Calculated properties

Q: What does r2SCAN meta-GGA give for LiLuGa4 [P-6m2, #187]?
A: The D_calc is 7.15 g/cc, the energy relative to competing phases is -62 meV per atom, the cohesive energy of the solid is 3.40 eV per atom and the DOS(E_F) is 0.09 per eV per atom.

Q: What does r2SCAN+U give for SrMnO2 [P2_1/m, #11]?
A: The D_calc is 5.11 g/cc.

Q: What does r2SCAN+rVV10 give for TlLaOSe [R-3m, #166]?
A: The D_calc is 7.32 g/cc, the energy relative to competing phases is 11 meV per atom and the cohesive energy of the solid is 5.33 eV per atom.

Task: estimate the r2SCAN+D4 result for Ag2PS3 [C2/m, #12].
Answer: D_calc 4.59 g/cc and energy relative to competing phases 32 meV per atom

Task: estimate the r2SCAN meta-GGA result for La2TiVO6 [R-3, #148].
Answer: D_calc 6.43 g/cc and cohesive energy of the solid 6.87 eV per atom

Task: estimate the r2SCAN+U result for MnF3 [Pnma, #62].
Answer: D_calc 3.55 g/cc and energy relative to competing phases -79 meV per atom
When MnF3 (triclinic, distorted rhombohedral, P-1) is measured, the density is 3.66 g/cm³ (powder, X-ray diffraction).

Q: What does r2SCAN+U give for Na2WCl6 [P2_1/c, #14]?
A: The D_calc is 3.31 g/cc and the energy relative to competing phases is -38 meV per atom.

Task: estimate the DFT (PBE) result for Cs3Fe3O4(SeO4)2 [C2, #5].
Answer: D_calc 3.38 g/cc, energy relative to competing phases 40 meV per atom and cohesive energy of the solid 4.24 eV per atom

Task: estimate the DFT (PBE) result for NaCuZrS3 [Cmcm, #63].
Answer: D_calc 3.80 g/cc and cohesive energy of the solid 4.55 eV per atom

Q: What does r2SCAN meta-GGA give for NaPtZn2 [Fm-3m, #225]?
A: The D_calc is 9.44 g/cc, the cohesive energy of the solid is 2.74 eV per atom and the DOS(E_F) is 0.32 per eV per atom.

Task: estimate the DFT (PBE) result for TiGe2 [Cmcm, #63].
Answer: D_calc 6.52 g/cc, energy relative to competing phases 11 meV per atom, cohesive energy of the solid 4.66 eV per atom and DOS(E_F) 0.32 per eV per atom
As measured, TiGe2 (TiSi2 type, Fddd) has a density of 6.69 g/cm³ (X-ray).

Q: What does r2SCAN meta-GGA give for CdFeS2 [I-42d, #122]?
A: The D_calc is 4.35 g/cc, the energy relative to competing phases is 51 meV per atom and the cohesive energy of the solid is 3.54 eV per atom.